Simulation summary

Si on Hf's site next to W on Hf's site in monoclinic HfO2 (P21/c) (charge 0, spin 1, about C1 symmetry, nucleus: Hf with 7 O at 2.07 to 2.30 Å, 3.33 Å from the atom with the most spin) was studied in DFT-HSE06 (remark: hardly checked against measurements for such a metal; the isotropic part lacks core polarization), where its ¹⁷⁷Hf isotropic hyperfine parameter a_iso equals 13.4 MHz and its dipolar ¹⁷⁷Hf hyperfine coupling constant T (A∥ = a_iso + 2T) equals 0.45 MHz.